formula & system & method & remark & result \\
\hline
adsorbed Si$_{2}$Cl$_{6}$ on amorphous InGaZnO$_{4}$ at an OH coverage of 6.9 groups per nm² & coverage 0.86 per nm², intact & r2SCAN+rVV10 & one small patch, and a learned potential made the glass; the surface is metastable, as it has a lower form; at best metastable, as a reacted form is lower in r2SCAN+rVV10; a bond of the surface opens & length of the shortest adsorbate-to-surface Cl-In bond 2.79 Å; length of the shortest adsorbate-to-surface Cl-Zn bond 2.56 Å; length of the shortest adsorbate-to-surface Si-O bond 1.74 Å; smallest H-acceptor separation among surface-donated O-H···Cl hydrogen bonds 2.30 Å; largest Δr(Si–Cl) upon adsorption 0.290 Å; largest change in silicon-silicon bond length on adsorption 0.074 Å \\
HCl adsorbed on fluorinated bixbyite In$_{2}$O$_{3}$(111) with 3.4 bridging F per nm² & coverage 0.56 per nm², intact & r2SCAN+rVV10 & at best metastable, as a reacted form is lower in r2SCAN+rVV10 & length of the shortest adsorbate-to-surface Cl-In bond 3.08 Å; largest Δr(Cl–H) upon adsorption 0.005 Å \\
HfCl4 adsorbed on bare InAs(110) & coverage 0.64 per nm², intact & r2SCAN+rVV10 & - & length of the shortest adsorbate-to-surface Cl-In bond 2.72 Å; length of the shortest adsorbate-to-surface Hf-As bond 2.69 Å; largest Δr(Hf–Cl) upon adsorption 0.193 Å \\